compound, case, method, remark, result
zircon-type hafnium(IV) silicate, "boron dopant on a silicon site (B_Si), charge 0, spin 1/2, about Cs symmetry, nucleus: O with 1 B at 1.45 Å and 2 Hf at 2.14 to 2.22 Å, 2.5 Å from the atom with the most spin, mean of 2 alike", HSE, -, ¹⁷O principal hyperfine coupling constant (smallest in magnitude) 3.79 MHz; ¹⁷O A-tensor eigenvalue of intermediate magnitude 4.03 MHz; largest-magnitude principal value of the ¹⁷O hyperfine tensor -19.7 MHz; core spin-polarisation contribution to A_iso(¹⁷O) 6.39 MHz
CN adlayer on the Si-terminated TaSi2(10-12) surface, lateral cell area: 1.53 nm², optB88-vdW//rev-vdW-DF2, "not checked against measurements; the surface itself rearranges; may be far too high, as forms that rebuild the surface were set aside", "integral formation energy per adsorbate at 11.8 nm⁻² coverage, vs. CH4(g), NH3(g) and H2(g) 2.36 eV"
the gas-phase dissociation SnMe2(OH) → SnMe2 + OH, -, B2GP-PLYP-D3(BJ)//ωB97X-D3(BJ), not checked against measurements, BDE(0 K) 2.79 eV
"Ce-doped t-HfO2 (P42/nmc, 6.25% Ce on cation sites)", "in-plane cell vectors of the polar phase's (111) plane scaled by 0% biaxial strain, own orientation of lowest energy, one special quasi-random Hf30Ce2O64 cell", r²SCAN+rVV10, not checked against measurements, average high-frequency dielectric constant ε∞ 4.91